Simulation summary

compound; symmetry; method; theoretical band-gap energy [eV]
clinopyroxene CaCoSi2O6; -; HSE06; 4.75
La4PNSe2; P2/m; HSE06; 0.00
Mn1 S2 Sn1; R-3m; HSE06; 0.00
Li2 Na1 Np3 Se6; C2/m; HSE06; 1.32
C10H12N2O2S; P-1; HSE06; 4.36
CsMg2Zn2P3; P-4m2; HSE06; 1.82
Ca1 Cd2 F9 K3; P-3m1; r2SCAN; 4.90
Ga2Si2O7; P21/c; GW (G0W0 from r²SCAN); 7.10
Ca1 Cl6 Tl1 V1; P312; HSE06; 2.64
Ba3 S6 Sc2; I4/mmm; HSE06; 1.94
LaIrCu4; Cmmm; r2SCAN; 0.00
UTaO5; P2221; HSE06; 3.18
Ba1 Cu2 Ge1 S3 Se1; P1; HSE06; 1.60
Rh5 V1 Zr6; Immm; r2SCAN; 0.00
orthorhombic BiSbSe3; -; HSE06; 1.34
Ba2 Nb1 Np1 O6; C2/m; r2SCAN; 0.00